{"compound": "CsNaPtAs2", "space_group": "Cmcm", "system": "(100) surface, 10.2 Å film", "method": "r²SCAN", "valence band maximum below the vacuum level [eV]": 1.9}
{"compound": "Ga5P3As2", "space_group": "Cm", "system": "(010) surface, 7.8 Å film", "method": "HSE", "electron affinity (EA) [eV]": 3.9}
{"compound": "orthorhombic Cd3HgS4", "space_group": "Amm2, #38", "method": "PBEsol+D3", "remark": "doubtful: it includes the strain energy of another functional's geometry", "E_form [eV per atom]": -0.6}
{"compound": "tetragonal InAg2MgBa", "space_group": "I-4m2, #119", "system": "(100) surface, thickness t = 9.0 Å", "method": "GGA-PBEsol", "work function Φ [eV]": 3.3}
{"compound": "orthorhombic Ni2Mo", "space_group": "Cmcm, #63", "system": "(001) surface, thickness t = 8.3 Å", "method": "r²SCAN", "mean distance to the closest neighbouring atom [Å]": 2.512, "distance between the top and bottom atomic planes of the slab [Å]": 6.208, "minimum interatomic distance [Å]": 2.506}
{"compound": "trigonal Ta2SrBa3O9", "space_group": "P-3m1, #164", "system": "Y replacing Ta (Y_Ta), site fraction 1/4", "method": "GGA-PBEsol", "substitutional energy [eV]": 4.9}
{"compound": "orthorhombic IrPdTe3", "space_group": "Cmc21, #36", "method": "BEEF-vdW", "E_form [eV per atom]": -0.2}
{"compound": "zinc blende BeS", "system": "Mn replacing Be (Mn_Be), site fraction 1/27", "method": "r²SCAN", "M_tot per cell [μB]": 5, "largest on-site spin moment [μB]": 4.179}